First-principles data

| Compound | Space group | System | Functional | Work function [eV] |
|---|---|---|---|---|
| GaInPd2Ca | P4/nmm | (100) facet, 6.5 Å thin film | HSEsol | 3.90 |